Simulation summary

Task: estimate the r2SCAN molecular dynamics result for the recoil ejection of Cu from the surface of bare Cu(100) (kick along the outward normal to the Cu atom, which has 8 Cu-Cu bonds to the surface and is outermost, 1.01 nm² cell at 0 K, one trajectory after a recoil of 5.133 eV) (remark: may be off, as the trajectory didn't conserve energy well).
Answer: surface-normal KE of Cu (t = 14.52 fs) 4.64 eV, surface-normal KE of Cu (t = 26.84 fs) 3.98 eV, surface-normal KE of Cu (t = 43.21 fs) 3.08 eV, surface-normal KE of Cu (t = 61.96 fs) 2.27 eV, surface-normal KE of Cu (t = 80.26 fs) 1.65 eV and surface-normal KE of Cu (t = 106.56 fs) 1.06 eV